Computed values

r2SCAN+D3(BJ) predicts that Rb$_{2}$Pd$_{3}$Se$_{4}$ (space group Fmmm, orthorhombic) has a volume of 26.2 Å³ per atom.
HSE06 predicts that SrCoSi (space group P4/nmm) has a volume of 22.7 Å³ per atom.
PET-MAD-S 1.6 (machine-learned potential) predicts that ordered Mg$_{0.6}$Zn$_{0.3}$Cd$_{0.1}$ (space group Cm, monoclinic) has a volume of 19.9 Å³ per atom.
PBEsol gives HfTi$_{5}$Mo$_{2}$Ga$_{4}$ (space group C2/m, monoclinic) a volume of 15.7 Å³ per atom.
r2SCAN+rVV10 gives Cu$_{2}$ZnGeTe$_{3}$S (space group Cm, monoclinic) a volume of 24.4 Å³ per atom.
MEAM (force field) predicts that Pt$_{7}$Ni (space group Fm-3m, cubic) (+1% biaxial strain in the (001) plane) has a volume of 14.7 Å³ per atom.
r2SCAN gives LaAgTe (space group P4/nmm) (+0.75% uniaxial strain along [100]) a volume of 29.8 Å³ per atom.
SCAN gives K$_{2}$CdHgSb$_{2}$ (space group P-6m2, hexagonal) a volume of 34.0 Å³ per atom.